According to PET-MAD-S 1.6 (machine-learned potential), orthorhombic CsTlF2 [Amm2] has a wavenumber of the lowest-lying optical phonon at the Brillouin zone centre (negative if imaginary) of -74.69 cm-1.
At the LDA level, rhombohedral CaInI3 [R3m] shows a calculated E_gap of 3.1 eV.
At the r2SCAN level, rhombohedral Ba3NiO4 [R-3c] (-1% [0001] uniaxial strain) shows a highest spin moment of any atom of 1.368 Bohr magnetons, an energy relative to the unstrained structure of 0.615 meV/atom and a uniaxial normal stress (compression negative) of -0.859 GPa.
According to PET-OMat-S (machine-learned potential), tetragonal PtCo3Ag3Cu [P-4m2] has a ΔE_f of 0.3 eV/atom.
At the HSE06 level, tetragonal HfFeNiSi2 [I-4m2] shows a calculated E_gap of 0.0 eV.
At the PBEsol level, cubic double perovskite Ba2ZnWO6 (remark: doubtful) shows a harmonic average of the effective mass of holes over crystal directions of 0.820 mₑ.
According to r²SCAN+rVV10, hexagonal IrSn8 [P-62m] has a calculated E_gap of 0.0 eV.
According to PBEsol, Na3BrI2 [Cc] has a calculated E_gap of 3.7 eV.